First-principles data

formula; symmetry; system; theory; conduction-band effective mass [mₑ]; measured
ScGaAl₂O₆; Pna2₁; -; r²SCAN, without spin-orbit coupling, over all directions; 0.49; -
Sn5PoTe4; R3m; -; HSE06 with spin-orbit coupling where it matters, over all directions; 0.10; -
2H-BaNiO3; P63/mmc; -; r²SCAN+U+rVV10, without spin-orbit coupling, over all directions; 2.02; -
weberite Ca₂Sb₂O₇; -; -; r²SCAN, without spin-orbit coupling, over all directions; 0.35; -
SnICl; Pnma; carriers: electrons; HSE06 with spin-orbit coupling where it matters, over all directions; 0.85; -
Ba₂SnO₂S₂; I4/mmm; -; r²SCAN+rVV10, without spin-orbit coupling, over all directions; 0.28; -
Li₅SbO₅; C2/m; -; r²SCAN, without spin-orbit coupling, over all directions; 0.56; -
SiC; Pnnm; -; r²SCAN, without spin-orbit coupling, over all directions; 0.37; SiC (phase not stated): electron mass = 0.6 m_e (mean value)